Simulation summary

[HSE06 (relaxed in HSE06)] N on O's site in amorphous Ga-Zn oxide (Ga:Zn = 1:1), at an O site originally bonded to Ga at 1.83 Å, Zn at 1.97 Å, Zn at 2.07 Å, Zn at 2.31 Å, Fermi level at the conduction band minimum, against ½N2 and ½O2 (remark: a learned potential made the glass; not checked against measurements, and a related check on crystals missed; one site in one model): formation energy (charge +1) = 6.17 eV, formation energy (charge 0) = 4.74 eV, formation energy (charge -1) = 3.54 eV
[rev-vdW-DF2] CH₃C(CH₃)CH₃ on the (101̄1) surface of ruthenium (remark: this method missed its lab check): formation energy (against CH4(g) and H2(g)) = 1.91 eV